Q: What does MS2 give for Ta3VC4 (space group Pm-3m)?
A: The near-Fermi-level density of states (DOS, window half-width ≈ 0.2 eV) is 0.436 states/eV per atom.

Task: estimate the r²SCAN result for Co4Pd5In (space group P4/mmm).
Answer: lowest optical phonon frequency at Γ (imaginary shown as negative) 53.07 1/cm

Task: estimate the DFT-LDA result for pyrite-type SiN2.
Answer: theoretical VBM–CBM gap 5.35 eV

Task: estimate the DD-r2SCANH result for Zr3Si2GeN8 (space group Cm) (at 10 GPa).
Answer: theoretical VBM–CBM gap 1.66 eV

Q: What does HSE06+D3(BJ) give for Hf2NbSe2Te4 (space group P3m1) (+1.5% biaxial strain parallel to (0001))?
A: The theoretical VBM–CBM gap is 0.00 eV.

Q: What does HSE give for Cu2PbSe2Te (space group Imm2)?
A: The near-Fermi-level density of states (DOS, window half-width ≈ 0.2 eV) is 0.267 states/eV per atom.

Q: What does GGA-PBEsol give for Cu2HgSiSeTe3 (space group Cm) (Cm order with 50% unlike pairs)?
A: The enthalpy of formation is -0.07 eV/atom.

Q: What does PBEsol+DMFT give for HfTiAu2 (space group C2/m) (+3.6% uniaxial strain along [100], other dimensions held)?
A: The theoretical VBM–CBM gap is 0.00 eV.